Computed values

rev-vdW-DF2 gives Ce2 Cl2 Ge1 in P-3m1 an enthalpy of formation of -1.60 eV/atom.

DFT (LDA) predicts that Cd2Mg3Se5 in I-4m2 (remark: doubtful: it includes the strain energy of another functional's geometry) has an enthalpy of formation of -0.91 eV/atom.

DFT-r2SCAN gives Ge1 P4 Si1 Sn2 in I-4 an enthalpy of formation of 0.12 eV/atom.

MS0 gives Al6 Rh5 Ru1 in Cmmm an enthalpy of formation of -1.21 eV/atom.

DFT-r2SCAN gives La3 O8 in P-62m an enthalpy of formation of -1.49 eV/atom.

DFT-HSE06 gives PSeO in I4/mmm (remark: doubtful: it includes the strain energy of another functional's geometry) an enthalpy of formation of 0.04 eV/atom.

DFT-PBEsol predicts that Cd4 S3 Se1 in Cmmm has an enthalpy of formation of -0.51 eV/atom.

mBEEF predicts that Ga4 Pd3 Ru1 Sr2 in P-4m2 (remark: doubtful: it includes the strain energy of another functional's geometry) has an enthalpy of formation of -0.72 eV/atom.

N12 gives nickel niobate in P42/mnm (remark: doubtful: it includes the strain energy of another functional's geometry) an enthalpy of formation of -2.18 eV/atom.

DFT-r2SCAN predicts that Al5 Co1 Ni4 in P4/mmm has an enthalpy of formation of -0.65 eV/atom.

PET-MAD-S 1.6 (machine-learned potential) gives Br1 F1 N2 Sr4 in R-3m an enthalpy of formation of -1.84 eV/atom.

DFT-PBEsol gives Al1 As4 In4 P1 in Imm2 an enthalpy of formation of -0.24 eV/atom.